diamond (carbon), complex of a substitutional B atom and a substitutional Sn atom, spin-1/2 defect with charge 0 in a roughly C_3v configuration | DD-PBE0 on HSE06 geometries | total spin-up minus spin-down population of the B atoms 0.35 electrons | total spin-up minus spin-down population of the C atoms 0.49 electrons | total spin-up minus spin-down population of the Sn atoms 0.16 electrons
the reaction CCHCHCHC* → CHCHCHC* + C* on Ru/Si-terminated CsCl-type RuSi(110) precovered with 14.4 Si per nm², 0.97 nm² cell | harmonic transition-state theory on RPBE//rev-vdW-DF2 (remark: the surface itself rearranges; the barrier may be too high, as the path starts above the reactants' lowest state; the layer rearranges into a higher form than its reference, and a lower one may exist) | base-10 logarithm of the forward reaction rate constant in s⁻¹ at 200 °C -5.8 | base-10 logarithm of the forward reaction rate constant in s⁻¹ at 300 °C -2.5 | base-10 logarithm of the forward reaction rate constant in s⁻¹ at 400 °C -0.2 | 300 °C reverse rate constant per site at unit coverages, log10(k/s⁻¹) 2.6
aqueous Si-C bond breaking with water as the reactant (Si(OH)3-CH2SiH3 cluster for SiC or SiCO), 6 further explicit waters, in pure water, an alternative to the lowest path found, dissociative path | LC-ωPBE-D3(BJ)/SMD//B3LYP-D4 (remark: this method missed its lab check; rough, as a constrained structure stands in for a saddle) | free energy of activation ΔG_act (25 °C, max. rise from reactants or any prior minimum) 187.5 kJ/mol
α-aluminum(III) oxide, complex of a substitutional Ga impurity at the Al site and a substitutional N impurity at the O site, charge 0, spin 1/2, about C1 symmetry, nucleus: Al with 5 O at 1.86 to 2.00 Å and 1 N at 1.89 Å, 1.89 Å from the atom with the most spin | DD-PBE0 on HSE06 geometries | aluminum-27 nuclear quadrupole coupling eQV_zz/h -6.13 MHz | integrated spin magnetization in the atom's Voronoi volume 0.001 electrons
Co interstitial in a-Sc2O3, charge +1, Fermi level at the gap centre, ⟨lowest-energy site⟩ averaged over the simulation cells | r2SCAN+rVV10 on r2SCAN geometries (remark: not checked against measurements; a learned potential made the glass) | solution energy referenced to bulk Co 0.95 eV | solution energy relative to an isolated Co atom -3.94 eV
thermal ALD of MoSi2 on the Si-terminated MoSi2(10-11) surface of the hexagonal phase, with Mo(PF3)6, SiHCl3 and H2 as first, second and third reactants, doses: 10 Pa for 2 s then 100 Pa for 10 s then 100 Pa for 10 s, with 5 s purges | a mean-field microkinetic model on rev-vdW-DF2 (worse than guessing on published processes) (remark: this model missed its lab check; some by-products' volatility is assumed; no growth of MoSi2; that may be false, as this functional puts deposition too far uphill) | net Mo GPC at 100 °C 0.00 atoms/nm² | net Si GPC at 100 °C 0.00 atoms/nm² | net Mo GPC at 200 °C 0.00 atoms/nm² | net Si GPC at 200 °C 0.00 atoms/nm² | net Mo GPC at 300 °C 0.00 atoms/nm² | net Si GPC at 300 °C 0.00 atoms/nm²
O_i in the interfacial region of SiO2 on Si(111), interface 1, 0.7 Å on the Si side, 2 Si coordination for charge 0, 2 Si coordination for charge -2, EF = EV of Si, μ referenced to O2 molecules | HISS (remark: one site in one model; its rebonding leaves an atom further out short of a bond; not checked against measurements) | ΔEf, charge state -1 0.26 eV | ΔEf, charge state -2 1.95 eV
In-Zn-O in the amorphous phase (In:Zn at. ratio 1:3), O atom (bonded to 1 In and 2 Zn; to 1 In and 3 Zn without the defect; 2.88 Å from the defect) at an O vacancy (charge +2; the missing O was bonded to 1 In and 3 Zn; nearest metals Zn at 2.2 Å, Zn at 2.2 Å, In at 2.6 Å, Zn at 2.6 Å and Zn at 3.5 Å) | LAK on r2SCAN geometries (remark: such values missed their lab check; a learned potential made the glass; the sign means little, as η is near 1) | ¹⁷O QCC (C_Q) -3.63 MHz
O diffusion along the Σ = 9 (114)[1-10] symmetric tilt boundary in body-centered cubic Mo | GGA-PBEsol (remark: the same calculation in r2SCAN missed its lab check; the path in the bulk is nearly flat, and its top is unsure) | activation energy difference relative to bulk diffusion, along the easiest direction 0.78 eV
adsorbate-free Ta(110), O atom (bonded to 3 Ta of the surface; one of 3 alike) of reacted RuO4 (split into ORu (on Ta) and 3 × O (on Ta)), coverage 0.81 × 10¹⁴ cm⁻² | PBEsol ΔSCF on r2SCAN+rVV10 geometries (remark: its lab check passed, but had no case like this; other products may be lower) | BE(O 1s) relative to the Fermi edge with single-line experimental calibration 530.76 eV
the aqueous cleavage of the Si-H bond of Si(SiH3)F2-H (a cluster model of silicon) by HF with H3O⁺, 3 further explicit waters, etchant at 1 mol/L, its parts already together, associative path | DLPNO-CCSD(T)/CBS//B3LYP-D4 plus ωB97M-V/SMD solvation (remark: this method missed its lab check; in ωB97M-V/SMD it lies below a neighboring minimum, so is no barrier from that side) | relative Gibbs energy of TS1 (Si-F bond forming and H transfer, 25 °C, separated reactants taken as zero) 43.2 kJ/mol
monoclinic hafnium(IV) oxide (P2_1/c, no. 14), substitutional Ag impurity at the Hf site, charge 0, spin 1/2, about C1 symmetry, nucleus: O with 3 Hf at 2.07 to 2.15 Å, 2.68 Å from the atom with the most spin | DD-PBE0 on HSE06 geometries | isotropic ¹⁷O HFCC -3.93 MHz | ¹⁷O dipolar hyperfine coupling T (A∥ = a_iso + 2T) -4.44 MHz | ¹⁷O quadrupole coupling constant 1.09 MHz | integrated spin magnetization in the atom's Voronoi volume 0.024 electrons